Computed values

ordered Ba0.5Sr0.5Nb2O6 in P4/mmm; r²SCAN; hole mass (in the ab plane) 2.2 m_e; hole mass (along c) 2.3 m_e
CsFe(CO3)2 in R-3; r2SCAN+U; hole mass (in the ab plane) 3.6 m_e
C14H15NO3S in P21; r2SCAN+rVV10; hole mass (along b) 3.3 m_e
V2O3(SeO3)2 in P2_1/c; r²SCAN; hole mass (at 10° from the normal to the ab plane) 1.7 m_e; hole mass (along b) 4.8 m_e; hole mass (at 10° from a) 12 m_e
K4U5O15(TeO3)2 in P-1; r²SCAN; hole mass (at 2° from a) 3.4 m_e; hole mass (at 10° from the normal to the ac plane) 4.1 m_e; hole mass (normal to the ab plane) 50 m_e
ordered CuBr0.5Cl0.5 in I-42d; r²SCAN; hole mass (in the ab plane) 1.6 m_e; hole mass (along c) 1.5 m_e
C9H10N4O4 in P-1; r2SCAN+rVV10; hole mass (at 13° from [101]) 4.7 m_e; hole mass (at 6° from the normal to the ac plane) 13 m_e; hole mass (at 24° from the normal to the bc plane) 28 m_e
C24H24FeN6O2S2 in P-1; r2SCAN+rVV10; hole mass (at 3° from [011]) 46 m_e
C10H14N8O2 in P-1; r2SCAN+rVV10; hole mass (at 7° from c) 1.2 m_e; hole mass (at 6° from the normal to the ac plane) 8.4 m_e; hole mass (at 10° from the normal to the bc plane) 9.1 m_e
NaY2OsO6 in P2_1/c; r²SCAN; hole mass (along b) 2.6 m_e; hole mass (at 7° from the normal to the bc plane) 8.6 m_e; hole mass (at 7° from c) 13 m_e
C5H9CdClN2S3 in P-1; r2SCAN+rVV10; hole mass (at 9° from the normal to the bc plane) 3.6 m_e; hole mass (at 11° from the normal to the ab plane) 8.2 m_e; hole mass (at 4° from b) 16 m_e
AgZnF3 in Cmcm; r²SCAN; hole mass (along a) 4.9 m_e; hole mass (along c) 10 m_e